Calculated properties

| crystal | symmetry | theory | remark | highest zone-center phonon frequency [cm⁻¹] |
|---|---|---|---|---|
| LaLuO3 (lanthanum lutetium oxide) | P21/m, No. 11 | GGA-PBE | without LO-TO splitting | 534 |
| InBNP | R3m, No. 160 | PET-OMat-S (machine-learned potential) | without LO-TO splitting | 947 |
| LaSbO4 (lanthanum orthoantimonate) | Pbcn, No. 60 | MACE-MPA-0+D3(BJ) (machine-learned potential) | without LO-TO splitting | 686 |
| Pd2GeSi | Pmn21 | PET-OMAD-S (machine-learned potential) | without LO-TO splitting | 361 |
| ScVB2 | P21/m, No. 11 | PET-OMat-S (machine-learned potential) | without LO-TO splitting | 791 |
| PtPd3Ni2Si3 | Amm2 | GGA-PBEsol | without LO-TO splitting | 406 |
| InSbSTe2 | R3m, No. 160 | PET-OMat-S+D3(BJ) (machine-learned potential) | without LO-TO splitting | 212 |
| ordered GaAs0.2Sb0.8 | I-4m2, No. 119 | PET-MAD-S 1.6 (machine-learned potential) | without LO-TO splitting | 247 |
| VNiF | R3m | GGA-PBE | without LO-TO splitting | 458 |
| InGaAlN3 | Cm, No. 8 | GGA-PBEsol | without LO-TO splitting | 692 |
| In2GaAsSb2 | P3m1 | GGA-PBE | without LO-TO splitting | 233 |
| CuSn4 | Ccce, No. 68 | PET-OMat-S (machine-learned potential) | without LO-TO splitting | 148 |
| Hf2CoAuSn2 | R3m, No. 160 | GGA-PBEsol | without LO-TO splitting | 254 |
| ordered Cd0.4Zn0.6S0.6Te0.4 | R3m, No. 160 | GGA-PBE | without LO-TO splitting | 303 |
| TaNb2C3 | Immm, No. 71 | MACE-MPA-0 (machine-learned potential) | without LO-TO splitting | 627 |
| ordered PtGe0.5Si0.5 | Pmn21, No. 31 | PET-OMAD-S (machine-learned potential) | without LO-TO splitting | 392 |
| NbVN2 | P3m1 | GGA-PBE | without LO-TO splitting | 628 |
| Zn2PBr | R3m, No. 160 | PET-OMAD-S+D3(BJ) (machine-learned potential) | without LO-TO splitting | 371 |
| TaVN2 | P-6m2, No. 187 | PET-MAD-S 1.6 (machine-learned potential) | without LO-TO splitting | 697 |
| LiBeIrCu | F-43m, No. 216 | SevenNet-l3i5 (machine-learned potential) | without LO-TO splitting | 568 |
| Si3GeSn2 | Imm2, No. 44 | GGA-PBE | without LO-TO splitting | 403 |
| Ti2HgSn | Pmmm, No. 47 | GGA-PBEsol | without LO-TO splitting | 240 |
| ordered Hf0.75Zr0.25S0.25Se1.75 | Cm, No. 8 | PET-MAD-S 1.6+D3(BJ) (machine-learned potential) | without LO-TO splitting | 290 |
| AuCuSn2 | P-3m1, No. 164 | GGA-PBE | without LO-TO splitting | 200 |
| TaMoN2 | P3m1, No. 156 | GGA-PBEsol | without LO-TO splitting | 714 |
| ordered W0.5Mo0.5STe | Cm, No. 8 | PET-OMAD-S+D3(BJ) (machine-learned potential) | without LO-TO splitting | 399 |
| HfZrN2 | I41/amd | PET-OMAD-S (machine-learned potential) | without LO-TO splitting | 530 |
| CdZnNF | P3m1, No. 156 | SevenNet-0 (machine-learned potential) | without LO-TO splitting | 448 |
| Co3Pd | Pmmm, No. 47 | MACE-MPA-0 (machine-learned potential) | without LO-TO splitting | 218 |
| MgPbSSe | R3m, No. 160 | PET-MAD-S 1.6 (machine-learned potential) | without LO-TO splitting | 230 |
| MoSiC2 | R3m, No. 160 | PET-OMat-S (machine-learned potential) | without LO-TO splitting | 760 |
| Ga3Al2As2Sb3 | Cm | GGA-PBEsol | without LO-TO splitting | 338 |